Computed values

compound, case, theory, remark, segregation energy relative to a substitutional site in bulk NiAl (negative = favorable segregation) [eV]
substitutional Ni at the Al site of the Σ5 (210)[001] symmetric tilt grain boundary in CsCl-type NiAl, "occupying an Al lattice site 1.9 Å away from the interface plane, one antisite in 0.73 nm²", r2SCAN, not checked against measurements, -0.21